Simulation summary

Al diffusion along the Σ5 (210)[001] symmetric tilt grain boundary in fcc Cu; PBEsol (remark: the same calculation in r2SCAN missed its lab check); diffusion barrier of the Al_CuV_Cu pair along [001]: 0.57 eV; diffusion barrier of the Al_CuV_Cu pair along [1-20]: 0.57 eV; migration activation energy Em of interstitial(cy) Al parallel to [001]: 0.76 eV; migration activation energy Em of interstitial(cy) Al parallel to [1-20]: 0.99 eV